Calculated properties

amorphous phase of InGaZnO4 (270 K/ps quench), Ga atom (bonded to 4 O at 1.83 to 1.89 Å), sample 1, generated by quenching, no defect introduced; DFT-r2SCAN (remark: such values missed their lab check; a learned potential made the glass; the sign means little, as η is near 1); ⁷¹Ga quadrupole coupling constant (C_Q): 12.8 MHz; asymmetry η_Q of the quadrupole coupling tensor: 0.90